DFT results

## interstitial H near the interface of SiO2 on relaxed Si0.25Ge0.75(001), 1.0 Å deep in a-SiO₂ from interface 2, 1 Ge + 1 Si bonded in charge state +1, 1 Si bonded in charge state -1
HISS results
remark: one site in one model; a metastable level in HSE06; its depth differs with its charge; the same calculation in HSE06 missed its lab check
transition level above valence band of Si0.25Ge0.75 (0/-1): 0.68 eV